First-principles data

- BaAu [Pnma], r2SCAN structure, axes b < c < a: LAK ballistic conductance per unit area across the (001) plane 0.266 ×10¹⁵ S/m², ballistic conductance per unit area across the (100) plane 0.246 ×10¹⁵ S/m², ballistic conductance per unit area across the (010) plane 0.319 ×10¹⁵ S/m², ballistic conductance per unit area across the (110) plane 0.303 ×10¹⁵ S/m², ballistic conductance per unit area across the (101) plane 0.266 ×10¹⁵ S/m², ballistic conductance per unit area across the (011) plane 0.295 ×10¹⁵ S/m²
- MoAl5 [R-3c, no. 167]: HSE06 (remark: not checked against measurements) ballistic conductance per unit area across the (0001) plane 0.370 ×10¹⁵ S/m², ballistic conductance per unit area across the (10-10) plane 0.339 ×10¹⁵ S/m², ballistic conductance per unit area across the (11-20) plane 0.334 ×10¹⁵ S/m², ballistic conductance per unit area across the (10-11) plane 0.341 ×10¹⁵ S/m², orientation-averaged ballistic conductance per unit area 0.343 ×10¹⁵ S/m²
- YNb6Sn6 [P6/mmm], r2SCAN structure: LAK ballistic conductance per unit area across the (0001) plane 0.135 ×10¹⁵ S/m², ballistic conductance per unit area across the (10-10) plane 0.157 ×10¹⁵ S/m², ballistic conductance per unit area across the (11-20) plane 0.159 ×10¹⁵ S/m², ballistic conductance per unit area across the (10-11) plane 0.154 ×10¹⁵ S/m²
- PdNiSi [P-62m, no. 189], r2SCAN structure: PBEsol ballistic conductance per unit area across the (0001) plane 0.452 ×10¹⁵ S/m², ballistic conductance per unit area across the (10-10) plane 0.361 ×10¹⁵ S/m², ballistic conductance per unit area across the (11-20) plane 0.369 ×10¹⁵ S/m², ballistic conductance per unit area across the (10-11) plane 0.419 ×10¹⁵ S/m²
- ε-Sn2Au, r2SCAN structure, axes a < b < c: LAK ballistic conductance per unit area across the (111) plane 0.264 ×10¹⁵ S/m²
- Li2AuBi [F-43m], r2SCAN structure: LAK (remark: the lattice has imaginary phonons at 295 K in one or more functionals) ballistic conductance per unit area across the (001) plane 0.197 ×10¹⁵ S/m², ballistic conductance per unit area across the (110) plane 0.183 ×10¹⁵ S/m², ballistic conductance per unit area across the (111) plane 0.181 ×10¹⁵ S/m²
- WTe2 [Pmn21], r2SCAN structure, axes a < b < c: LAK (remark: without dispersion, so weakly bound layers or chains may lie too far apart; its Fermi surface is small, so slight doping could change this greatly) ballistic conductance per unit area across the (001) plane 0.0130 ×10¹⁵ S/m², ballistic conductance per unit area across the (100) plane 0.0354 ×10¹⁵ S/m², ballistic conductance per unit area across the (010) plane 0.0371 ×10¹⁵ S/m², ballistic conductance per unit area across the (110) plane 0.0357 ×10¹⁵ S/m², ballistic conductance per unit area across the (101) plane 0.0347 ×10¹⁵ S/m², ballistic conductance per unit area across the (011) plane 0.0346 ×10¹⁵ S/m²
- PbIn4Sr3 [Cmcm, no. 63], r2SCAN structure, axes a < b < c: LAK ballistic conductance per unit area across the (001) plane 0.0667 ×10¹⁵ S/m², ballistic conductance per unit area across the (100) plane 0.130 ×10¹⁵ S/m², ballistic conductance per unit area across the (010) plane 0.0891 ×10¹⁵ S/m², ballistic conductance per unit area across the (110) plane 0.125 ×10¹⁵ S/m², ballistic conductance per unit area across the (101) plane 0.126 ×10¹⁵ S/m², ballistic conductance per unit area across the (011) plane 0.0846 ×10¹⁵ S/m²
- Sn2Cu2Y [P4/nmm, no. 129], r2SCAN structure: r2SCAN ballistic conductance per unit area across the (001) plane 0.380 ×10¹⁵ S/m², ballistic conductance per unit area across the (100) plane 0.497 ×10¹⁵ S/m², ballistic conductance per unit area across the (110) plane 0.476 ×10¹⁵ S/m², ballistic conductance per unit area across the (101) plane 0.494 ×10¹⁵ S/m², ballistic conductance per unit area across the (111) plane 0.475 ×10¹⁵ S/m²
- Zr2Ni3Si4 [Cmce], r2SCAN structure, axes a < c < b: LAK ballistic conductance per unit area across the (111) plane 0.405 ×10¹⁵ S/m²
- Rh2B [Pnma, no. 62], r2SCAN structure, axes b < a < c: HSE06 ballistic conductance per unit area across the (001) plane 0.434 ×10¹⁵ S/m², ballistic conductance per unit area across the (100) plane 0.568 ×10¹⁵ S/m², ballistic conductance per unit area across the (010) plane 0.638 ×10¹⁵ S/m², ballistic conductance per unit area across the (110) plane 0.621 ×10¹⁵ S/m², ballistic conductance per unit area across the (101) plane 0.553 ×10¹⁵ S/m², ballistic conductance per unit area across the (011) plane 0.606 ×10¹⁵ S/m²
- OsTiGe [Ima2, no. 46], r2SCAN structure, axes c < a < b: PBEsol ballistic conductance per unit area across the (111) plane 0.175 ×10¹⁵ S/m²